Within DD-RSH-CAM with spin-orbit coupling, Rb2MgZn2Si2H10 (space group P-1) is found to have a calculated excess of the least direct gap over the band gap by DD-RSH-CAM of 0.21 eV.